First-principles data

HSE06 gives Sb replacing Si (5-fold site) in Cu$_{4}$CaSi$_{3}$ (P4/mmm) (1 out of 12) a near-Fermi-level density of states (DOS, window half-width ≈ 0.4 eV) of 0.270 states/eV per atom.
rev-vdW-DF2 gives Sn replacing Pb (6-fold site) in shandite-type Pb$_{2}$Pd$_{3}$Se$_{2}$ (1 out of 8) a near-Fermi-level density of states (DOS, window half-width ≈ 0.4 eV) of 0.386 states/eV per atom.
r2SCAN predicts that Co replacing Fe (site 4 of 5) in Ni$_{2}$Pt$_{3}$Fe$_{7}$ (P2/m) (1 out of 14) has a near-Fermi-level density of states (DOS, window half-width ≈ 0.4 eV) of 0.645 states/eV per atom, a spin polarisation of the electronic states near the Fermi level of -57.41 %, a total spin moment m$_{s}$ of the cell of 45.76 μB and a maximum atom-resolved spin moment of 3.056 μB.
PBEsol predicts that Sr2RuCoO6 (C2/m) has a near-Fermi-level density of states (DOS, window half-width ≈ 0.4 eV) of 0.567 states/eV per atom, a spin polarisation of the electronic states near the Fermi level of 8.02 % and a maximum atom-resolved spin moment of 1.287 μB.
HSEsol gives Cu replacing Ir in AuIrTi$_{4}$ (P4/mmm) (1 out of 4) a near-Fermi-level density of states (DOS, window half-width ≈ 0.4 eV) of 0.362 states/eV per atom.
HSE06 gives RuCaB (P4/nmm) a near-Fermi-level density of states (DOS, window half-width ≈ 0.4 eV) of 0.373 states/eV per atom, an arithmetic mean of the Voigt and Reuss shear moduli of 31.07 GPa, a VRH-averaged elastic modulus E of 75.61 GPa, an elastic modulus C$_{13}$ of 4.50 GPa, an elastic modulus C$_{33}$ of 41.32 GPa and an elastic modulus C$_{44}$ of 9.41 GPa.
OFR2 gives a neutral In vacancy in GaInHf$_{4}$ (P4/mcc) (24-site supercell) a near-Fermi-level density of states (DOS, window half-width ≈ 0.4 eV) of 0.975 states/eV per atom.
r²SCAN+D3(BJ) predicts that a neutral Pd antisite on the Cu site in AlGaCu$_{2}$Pd$_{2}$Zr$_{2}$ (P-4m2) (32-site supercell) has a near-Fermi-level density of states (DOS, window half-width ≈ 0.4 eV) of 0.410 states/eV per atom.
HSE12s predicts that BiYLaTe (R3m) has a near-Fermi-level density of states (DOS, window half-width ≈ 0.4 eV) of 0.368 states/eV per atom.
r²SCAN-L gives Ta substituting for V (next to 8 Mo and 6 V) in VMo (Pmmn) (25% Ta) a near-Fermi-level density of states (DOS, window half-width ≈ 0.4 eV) of 0.849 states/eV per atom.
r²SCAN+SOC gives P substituting for C (site 2 of 4) in Hf5Ti2C7 (C2/m) (1 in 21) a near-Fermi-level density of states (DOS, window half-width ≈ 0.4 eV) of 0.131 states/eV per atom.
HSE06 predicts that Mn substituting for Mg (next to 4 Ir, 4 Mg and 3 Si) in Mg3Ir2ZnSi2 (P3m1) (1 in 12) has a near-Fermi-level density of states (DOS, window half-width ≈ 0.4 eV) of 0.210 states/eV per atom, a spin polarisation of the electronic states near the Fermi level of 9.97 %, a total spin moment m$_{s}$ of the cell of 4.38 μB and a maximum atom-resolved spin moment of 4.401 μB.
r2SCAN gives a neutral Fe vacancy in FeTa$_{3}$ (Pm-3n) (32-site supercell) a near-Fermi-level density of states (DOS, window half-width ≈ 0.4 eV) of 0.713 states/eV per atom.
PBEsol gives a neutral Se vacancy (next to 4 Ni) in Ni$_{5}$AuSe$_{8}$ (F-43m) (28-site supercell) a near-Fermi-level density of states (DOS, window half-width ≈ 0.4 eV) of 0.579 states/eV per atom.
MS2 gives a neutral Pd vacancy in PtPdGe (P31m) (27-site supercell) a near-Fermi-level density of states (DOS, window half-width ≈ 0.4 eV) of 0.242 states/eV per atom.
OFR2 predicts that Lu replacing Au in Au$_{2}$Ti (I4/mmm) (1 out of 18) has a near-Fermi-level density of states (DOS, window half-width ≈ 0.4 eV) of 0.643 states/eV per atom, a spin polarisation of the electronic states near the Fermi level of 40.72 %, a total spin moment m$_{s}$ of the cell of 7.74 μB and a maximum atom-resolved spin moment of 0.863 μB.
N12 gives Mg3Sc2Co2 (P2/m) a near-Fermi-level density of states (DOS, window half-width ≈ 0.4 eV) of 0.809 states/eV per atom.
r2SCAN gives Hf substituting for Ti (5-fold site) in Ti2Ge (P4/nmm) (1 in 16) a near-Fermi-level density of states (DOS, window half-width ≈ 0.4 eV) of 0.835 states/eV per atom.
HSE06 gives B substituting for C in Ge2Si5C (Amm2) (1 in 4) a near-Fermi-level density of states (DOS, window half-width ≈ 0.4 eV) of 0.115 states/eV per atom.
PBEsol+SOC predicts that Co2PdPtNi5 (Cm) has a near-Fermi-level density of states (DOS, window half-width ≈ 0.4 eV) of 1.343 states/eV per atom, a maximum atom-resolved spin moment of 1.828 μB and a maximum absolute site-resolved orbital moment m$_{orb}$ of 0.098 μB.
HISS gives a neutral Al vacancy (site 4 of 6) in Al$_{6}$Ni$_{3}$NbTa$_{2}$ (Cm) (36-site supercell) a near-Fermi-level density of states (DOS, window half-width ≈ 0.4 eV) of 0.462 states/eV per atom.
r2SCAN predicts that a neutral W vacancy (site 2 of 2) in NbW2SnS8 (P3m1) (36-atom cell) has a near-Fermi-level density of states (DOS, window half-width ≈ 0.4 eV) of 0.248 states/eV per atom.
HSEsol predicts that a neutral Ti antisite on the Mo site in MoTi$_{4}$ (P-1) (30-site supercell) has a near-Fermi-level density of states (DOS, window half-width ≈ 0.4 eV) of 0.858 states/eV per atom.
HSE06 predicts that Sn replacing Ge in A15 Nb$_{3}$Ge (1 out of 8) has a near-Fermi-level density of states (DOS, window half-width ≈ 0.4 eV) of 0.869 states/eV per atom.